Computed values

| crystal | space group | system | theory | remark | result |
|---|---|---|---|---|---|
| orthorhombic LiIrNiGa | Imm2, no. 44 | - | PET-OMat-S (machine-learned potential) | - | highest zone-centre vibration of the computed cell 459.7 cm⁻¹ |
| CoRh7 | Fm-3m | - | HISS | not the ground state | elastic constant C44 187.4 GPa; largest spin moment on one atom 2.586 μB; Poisson's ratio (Hill average) 0.261; longitudinal speed of sound in a polycrystal 6.207 km/s; transverse speed of sound in a polycrystal 3.528 km/s; elastic Debye temperature 491.8 K |
| BeZnGe2As4 | I-4 | +0.5% uniaxial strain along [110] | r2SCAN | without LO-TO splitting | highest zone-center phonon frequency 505 cm⁻¹ |
| monoclinic Sc2TiCo3 | P2/m, no. 10 | - | PBEsol | - | net magnetic moment 0.17 μB per atom |
| Cu2YGaSe4 | I-42m | - | r2SCAN | - | density 5.198 g/cm³; mean distance to the nearest neighbour 2.464 Å; lattice constant a 5.959 Å; lattice constant c 10.83 Å; mean distance from the Y site to its 4 nearest neighbours 2.747 Å |
| monoclinic Nb8Ni3Ru | C2/m, no. 12 | -3% biaxial strain in the (001) plane | PBEsol | - | volume 15.0 Å³ per atom |
| trigonal ordered Mg0.125Zn0.875O | P3m1, no. 156 | - | HSE06 | - | calculated band gap 2.80 eV |
| monoclinic La3YLu2Se3S3 | Cm, no. 8 | - | r2SCAN | - | density of states within about 0.4 eV of the Fermi level 0.431 states/eV per atom; highest zone-centre vibration of the computed cell 295.6 cm⁻¹; energy of mixing from LaYSeS and LaLuSeS in the R3m structure 1.463 meV/atom |